Calculated properties

LAK with a full core hole on r2SCAN geometries predicts that an O atom (neighbours Ga at 1.89 Å (which has 4 O), Ga at 1.93 Å (5 O), In at 2.25 Å (6 O), Ga at 2.26 Å (5 O)) in a-In-Ga-O (cation ratio In:Ga = 1:5) (defect-free quenched configuration #6, spectral broadening 1 eV, measured ZnO peak used as the energy calibration standard) (remark: such values missed their lab check; a learned potential made the glass) has an onset energy of the oxygen K-edge NEXAFS spectrum at the 0.25 Mb level of 532.74 eV, a center of gravity of the O K-edge absorption from 528 to 548 eV of 538.55 eV, a position of the 1st of 3 absorption peaks at the O K edge of 534.4 eV, an O K-edge NEXAFS peak energy (2nd peak out of 3) of 537.8 eV and an energy of the 3rd of 3 absorption maxima at the oxygen K edge of 540.1 eV. harmonic transition-state theory on rev-vdW-DF2 gives the elementary step HCOOH* → HCO* + OH* over Mo(110) in the presence of 2.7 preadsorbed CH2CHCH2 species per nm² (simulation cell of 1.12 nm² in the surface plane) (remark: this method missed its lab check on clean surfaces' barriers; any barrier to entering the layer is left out) a decadic logarithm of the reactive sticking coefficient at 300 °C in the absence of blocking by the layer of 0.0. r2SCAN ΔSCF on HSE06 geometries predicts that an added N atom (bonded to 1 O at 1.47 Å, 1 Si at 1.78 Å, 1 Zn at 1.91 Å and 1 In at 2.28 Å; 0.3 Å into the amorphous InGaZnO4 from the interface) at an O vacancy with added N (charge +1; 0.3 Å into the amorphous InGaZnO4 from the interface) in a stack of a-SiO2 on a-InGaZnO4 (remark: atoms' shifts narrowly missed their lab check; one small model of the interface; includes a wider rearrangement of the stack) has a N 1s core-electron binding energy (CEBE) relative to Ev of amorphous InGaZnO4, after one-point calibration to experiment of 397.28 eV. hybrid DFT (HSE06) gives Lu(Hf)–Y(Hf) in monoclinic hafnium(IV) oxide (space group P21/c) (charge -1, spin 1/2, about C1 symmetry, nucleus: Y with 7 O at 2.17 to 2.34 Å, part of the defect, 2.34 Å from the atom with the most spin) (remark: this charge is never the stable one) a spin-up minus spin-down electron count in the atom's Voronoi cell of -0.005 electrons, a local s-channel spin population (PAW-sphere projection) of -0.001 electrons, a net p-electron spin within the atom's projector augmented-wave sphere of -0.004 electrons and a d-orbital spin population in the atom's PAW sphere of -0.007 electrons. RPBE//r2SCAN+rVV10 predicts that the etch step (*Si)2SiCl2 → the surface without it + SiCl2(g) (SiCl2 leaving; once the site has reacted with 1 HCl) on Si0.5Ge0.5(100)-2×1 with one Cl saturating the dangling bond of each dimer atom (at the Si that starts bonded to Cl at 2.06, Cl at 2.07, Si at 2.36 and Si at 2.38 Å, whose 2.36 Å bond breaks, whose 2.38 Å bond breaks, 1.22 nm² cell) (remark: r2SCAN+rVV10 missed its lab check on barriers; a lower path may exist; includes the strain of a crowded layer; one random arrangement of the alloy; other bonds change too) has an activation energy of 1.71 eV, a backward barrier from the surface-bound products of 0.19 eV and an effective barrier (largest energy rise from an earlier to a later state along the pathway, including desorption) of 1.71 eV. r2SCAN-D4//ωB97X-D3(BJ) gives gaseous Cu(acac)2 (name: bis(acetylacetonato)copper) (remark: not checked against measurements; this method's vertical and adiabatic electronic energies are in an impossible order, so at least one is poor) an IE_v of 7.52 eV. r2SCAN+rVV10 gives a regular silicon-silicon bond near the interface of SiO2 with (001) silicon (structural model 2) (1.9 Å into the Si from interface 1, total charge 0, reaction: Si-Si + NH3 → Si-NH2 + H-Si) (remark: one path at one site in one model; an end point may not be fully relaxed; the path dips below its start; not checked against measurements) a reaction energy of -0.03 eV. r2SCAN+rVV10 predicts that an F atom (bonded to Ti of the surface; F-surface Ti 1.81 Å) of reacted NF3 (split into NO (with O from the slab, with no bond to the surface) and 3 × F (on Ti)) on clean anatase TiO2(101) surface (0.86 nm⁻² coverage) (remark: other products may be lower) has a height above the topmost non-hydrogen atom of the adsorbate-free surface of 1.2 Å.